DFT results

When O₂ as a molecular interstitial in a low-density model of amorphous InGaZnO₄ at 5.53 g/cm³ (mean over sites beside voids) is calculated with DD-PBE0 (remark: a learned potential made the glass; not checked against measurements, and a related check on crystals missed), the effective correlation energy U is 0.22 eV.
When interstitial H near the interface of nitrided SiO2 on 4H-SiC(11-20) (site in a-SiO₂ at 3.8 Å from interface no. 2, bound to 1 N in the +1 state and to 1 Si in the -1 state) is calculated with TASK (remark: one site in one model; its depth differs with its charge; the same calculation in HSE06 missed its lab check), the effective correlation energy U (charge 0) is -2.68 eV.